{"compound": "clean Cu2O(111)", "system": "surface Cu atom (bonded to O, and to Cl of the adsorbate; 0.7 Å below the adsorbate-free surface's top heavy atom; Cu-O 1.85 Å, Cu-adsorbate Cl 2.10 Å) beside reacted SiCl4 (split into Cl3Si (on Cu and O) and Cl (on Cu)), θ = 0.81 nm⁻²", "method": "r²SCAN on r²SCAN+rVV10 geometries", "remark": "another termination may be more stable; the surface is metastable, as it has a lower form; includes a rearrangement of the slab; other products may be lower", "Bader charge of Cu (ground state) [e]": 0.50, "Bader charge of Cu (with the core hole, counting its charge) [e]": 1.04}
{"compound": "Cu(110) (clean surface)", "system": "surface Cu atom (bonded to 7 Cu, and to C and Al of the adsorbate; 0.1 Å above the adsorbate-free surface's top heavy atom; one of 2 alike) beside the adsorbed product of the step AlMe3 → AlMe2* + Me*, θ = 0.93 nm⁻²", "method": "r²SCAN on r²SCAN+rVV10 geometries", "remark": "the product may have lower forms", "Bader charge of Cu (ground state) [e]": 0.06, "Bader charge of Cu (with the core hole, counting its charge) [e]": 0.57, "range of the initial-state Cu 2p3/2 shifts over the like atoms (highest less lowest) [eV]": 0.29}